Simulation summary

At the r2SCAN+rVV10 level, the etch step *PtCl + *Cl → PtCl2(g) (the Pt is an adatom, and takes Cl from the terrace) on Pt(111) with a terrace Cl density of 0.9 per nm² (simulation cell with a 1.07 nm² cross-section parallel to the surface) (remark: its electronic state is in doubt; the saddle may be that of another motion) shows a Pt-Cl separation at the saddle point (bond formed in the reaction) of 3.84 Å, a Pt-Cl distance at the transition state, a bond that the reaction breaks, shorter of two of 3.23 Å, a Pt-Cl distance at the transition state, a bond that the reaction breaks, longer of two of 3.26 Å and a ν<sub>imag</sub> of the transition state (lower bound) of 44 cm⁻¹.